First-principles data

Formula	Method	Remark	Result
orthorhombic Pd3Te2(110) on antifluorite Ir2P(111)	r2SCAN+rVV10	-	W_sep 2.51 J m-2; shortest distance across the interface 2.43 Å; contact potential difference V_CPD -0.108 eV
TiSi2(111) (Fddd) on orthorhombic Si2N2O(010), lattice match 2	r2SCAN+rVV10	this method failed a lab check: work of separation	W_sep 1.58 J m-2
orthorhombic Ru2Si(010) on pyrochlore Gd2Sn2O7(110)	r2SCAN+rVV10	this method failed a lab check: work of separation	W_sep 1.21 J m-2
Pnma GeS(100) on Fm-3m PbS(100), fit 4	r2SCAN+rVV10	-	W_sep 0.515 J m-2; shortest distance across the interface 3.09 Å; interface dipole Δ 0.267 eV